DFT results

monoclinic Sb2Te3 (C2/m); r2SCAN+rVV10; energy above the convex hull: 0.0 meV atom⁻¹; cohesive energy per atom: 2.75 eV per atom; ρ_calc: 6.25 g/cm3; formation energy with SOC: -0.120 eV per atom; vs expt.: Sb2Te3 (R-3m): cohesive energy 2.53 eV per atom (heats of formation), density 6.5 g/cm³ (300 K); Sb2Te3 (rhombohedral, R-3m): formation enthalpy -56.5 kJ/mol (298 K)
cubic sodium copper manganese sulfide NaCu3MnS4 (P-43m); r2SCAN; sulfur electric field gradient (V_zz): -0.89 ×10²¹ V/m²; S quadrupolar asymmetry parameter η_Q: 0.00; S NQCC (absolute value): 1.49 MHz; highest nuclear quadrupole resonance frequency of sulfur: 0.747 MHz